Simulation summary

non-crystalline HfO₂ with 6.7 surface OH groups per square nanometer, reaction [C7H5O2]* + Hf(NMe2)4 → NMe2* + [C7H5O2]Hf(NMe2)3* (Hf(NMe2)4 = tetrakis(dimethylamido)hafnium) at a full inhibitor layer of benzoic acid (bound by PhCOOH + OH* → C7H5O2* + H2O; 5.0 per nm²), lateral cell area 1.19 nm², under 10 Pa of gas by transition-state theory on r²SCAN+rVV10 (remark: not checked against measurements; from a constrained structure, not a true saddle; one patch of a glass that a learned potential made; with estimated vibrations) => log10(ν / s⁻¹) of the reaction out of the adsorbed state at 250 °C 7.5, log10 of the first-order rate constant for reaction of the adsorbed species, in s⁻¹, at 250 °C -55.2
bare tungsten(110), reaction HfCp(NMe2)3 → Hf(C5H5)(NMe2)2* + NMe2* (HfCp(NMe2)3 = (cyclopentadienyl)tris(dimethylamido)hafnium) at a full inhibitor layer of 1-octanethiol (bound by OctSH → C8H17S* + ½ H2; 6.1 per nm²), lateral cell area 1.48 nm², under 10 Pa of gas by transition-state theory on r²SCAN+rVV10 (remark: not checked against measurements; a structure isn't fully relaxed; a surface atom is drawn up, over an unknown barrier; from a constrained structure, not a true saddle; with estimated vibrations) => log10(ν / s⁻¹) of the reaction out of the adsorbed state at 250 °C 8.2, log10 of the first-order rate constant for reaction of the adsorbed species, in s⁻¹, at 250 °C -101.3
bare TiN(100), reaction [C12H28NSi]* + Ru(EtCp)2 → EtCp* + [C12H28NSi]Ru(EtCp)* (Ru(EtCp)2 = bis(ethylcyclopentadienyl)ruthenium) at a full inhibitor layer of (dimethylamino)dimethyl(octyl)silane (bound by SiMe2(nOct)(NMe2) → SiC12H28N* + ½ H2; 1.1 per nm²), 1.78 nm² cell, gas at 10 Pa by transition-state theory on r²SCAN+rVV10 (remark: not checked against measurements; from a constrained structure, not a true saddle; its electronic state is in doubt; with estimated vibrations) => log10(ν / s⁻¹) of the reaction out of the adsorbed state at 250 °C 13.5, log10 of the first-order rate constant for reaction of the adsorbed species, in s⁻¹, at 250 °C -37.6
bare copper(111), reaction HfCp(NMe2)3 → Hf(C5H5)(NMe2)2* + NMe2* (HfCp(NMe2)3 = (cyclopentadienyl)tris(dimethylamido)hafnium) at a full inhibitor layer of butanoic acid (bound by nPrCOOH → C4H7O2* + ½ H2; 6.1 per nm²), lateral cell area 1.48 nm², under 10 Pa of gas by transition-state theory on r²SCAN+rVV10 (remark: not checked against measurements; a structure isn't fully relaxed; a surface atom is drawn up, over an unknown barrier; from a constrained structure, not a true saddle; its electronic state is in doubt; with estimated vibrations) => log10(ν / s⁻¹) of the reaction out of the adsorbed state at 250 °C 9.8, log10 of the first-order rate constant for reaction of the adsorbed species, in s⁻¹, at 250 °C -26.6
bare cubic TaN(100), distorted, reaction Ru(dmbd)(CO)3 → RuC9H10O3* (in which its C bonds to the surface's N; Ru(dmbd)(CO)3 = tricarbonyl(2,3-dimethylbutadiene)ruthenium), 1.54 nm² cell, gas at 10 Pa by transition-state theory on r²SCAN+rVV10 (remark: this method missed its lab check on sticking probabilities; a structure isn't fully relaxed; includes a rearrangement of the surface; its electronic state is in doubt; the adsorbed molecule has a nearly broken bond; the ideal slab's distortion is peculiar to this cell; with estimated vibrations) => log10(ν / s⁻¹) of the reaction out of the adsorbed state at 250 °C 13.6, log10 of the first-order rate constant for reaction of the adsorbed species, in s⁻¹, at 250 °C -1.4
bare ruthenium(0001), reaction Hf(NMe2)4 → Hf(NMe2)3* + NMe2* (Hf(NMe2)4 = tetrakis(dimethylamido)hafnium) at a full inhibitor layer of pentanenitrile (bound by BuCN → C5H8N* + ½ H2; 2.5 per nm²), lateral cell area 1.57 nm², under 10 Pa of gas by transition-state theory on r²SCAN+rVV10 (remark: not checked against measurements; an unconfirmed saddle; the inhibitors move aside, over an unknown barrier; with estimated vibrations) => log10(ν / s⁻¹) of the reaction out of the adsorbed state at 250 °C 8.6, log10 of the first-order rate constant for reaction of the adsorbed species, in s⁻¹, at 250 °C -3.2
amorphous Al2O3 with 7.2 OH per nm², reaction O-H* + MoO2(acac)2 → O-MoO2(acac)* + Hacac (MoO2(acac)2 = bis(acetylacetonato)dioxomolybdenum) at a full inhibitor layer of aniline (bound by aniline + OH* → C6H6N* + H2O; 4.5 per nm²), less one molecule per cell,, 1.11 nm² cell, gas at 10 Pa by transition-state theory on r²SCAN+rVV10 (remark: not checked against measurements; a higher saddle may lie on the way; crowded by its periodic images; from a constrained structure, not a true saddle; one patch of a glass that a learned potential made; the slab has a lower form; the top may be a constrained point on the way into the layer; with estimated vibrations) => log10(ν / s⁻¹) of the reaction out of the adsorbed state at 250 °C 10.3, log10 of the first-order rate constant for reaction of the adsorbed species, in s⁻¹, at 250 °C -23.2